Computed values

* 3C-SiC (space group F-43m, cubic), V_C center, 3C polytype, charge +1, spin 1/2, about Cs symmetry, nucleus: Si with 4 C at 1.88 to 1.89 Å, 5.44 Å from the atom with the most spin, mean of 4 alike: hybrid DFT (HSE06) net unpaired spin inside the atomic Voronoi polyhedron 0.008 electrons, local s-channel spin population (PAW-sphere projection) 0.001 electrons, p-projected spin magnetization within the atom's PAW sphere 0.003 electrons, integrated d spin density inside the atomic PAW sphere 0.001 electrons
* diamond cubic Si (space group Fd-3m, cubic), nearest-neighbor Sn_Si–Hᵢ pair, charge 0, spin 1/2, about C3v symmetry, nucleus: Si with 4 Si at 2.34 to 2.37 Å and 1 H at 2.49 Å, 5.85 Å from the atom with the most spin, mean of 3 alike: hybrid DFT (HSE06) (remark: this charge is never the stable one; sensitive to the k-mesh) net unpaired spin inside the atomic Voronoi polyhedron 0.020 electrons, p-projected spin magnetization within the atom's PAW sphere 0.009 electrons
* bixbyite Y₂O₃, F_O center, charge 0, spin 1/2, about C1 symmetry, nucleus: Y with 5 O at 2.21 to 2.37 Å and 1 F at 2.60 Å, with the most spin: r2SCAN on HSE06 geometries (remark: this charge is never the stable one) net unpaired spin inside the atomic Voronoi polyhedron 0.225 electrons
* β-Si₃N₄, Cᵢ center, charge -1, spin 1/2, about Cs symmetry, nucleus: Si with 5 N at 1.76 to 1.94 Å, 1.9 Å from the atom with the most spin: PBEsol on HSE06 geometries net unpaired spin inside the atomic Voronoi polyhedron -0.005 electrons
* InGaZnO₄ (space group P2/m, monoclinic), Gaᵢ center, Ga and Zn ordered in rows, charge +2, spin 1/2, about Cs symmetry, nucleus: Zn with 5 O at 1.93 to 2.14 Å, 4.81 Å from the atom with the most spin, mean of 2 alike: PBEsol on HSE06 geometries (remark: this charge is never the stable one) net unpaired spin inside the atomic Voronoi polyhedron 0.007 electrons
* HfO2 (space group Pca21), vacancy of Hf, charge -1, spin 1/2, about C1 symmetry, nucleus: Hf with 7 O at 2.02 to 2.40 Å, 2.4 Å from the atom with the most spin: hybrid DFT (HSE06) (remark: the state is in doubt; the electron may be partly the host's own) net unpaired spin inside the atomic Voronoi polyhedron 0.000 electrons, integrated d spin density inside the atomic PAW sphere -0.001 electrons
* zinc-blende GaAs, nearest-neighbor N_As–V_As pair, charge 0, spin 1/2, about C1 symmetry, nucleus: Ga with 3 As at 2.49 to 2.60 Å and 1 Ga at 2.90 Å, 4.12 Å from the atom with the most spin: DD-PBE0 on HSE06 geometries (remark: this charge is never the stable one) net unpaired spin inside the atomic Voronoi polyhedron 0.038 electrons
* alpha-quartz SiO₂ (space group P3₂21, trigonal), nearest-neighbor Zr_Si–V_O pair, charge -1, spin 1/2, about C1 symmetry, nucleus: Si with 4 O at 1.58 to 1.63 Å, 3.27 Å from the atom with the most spin: r2SCAN on HSE06 geometries net unpaired spin inside the atomic Voronoi polyhedron 0.007 electrons
* bixbyite In₂O₃, Cr_In center, charge 0, spin 3/2, on the In site with 6 O at a mean 2.18 Å, about S6 symmetry, nucleus: Cr with 6 O at 2.05 Å, part of the defect and with the most spin: DD-PBE0 on HSE06 geometries net unpaired spin inside the atomic Voronoi polyhedron 2.912 electrons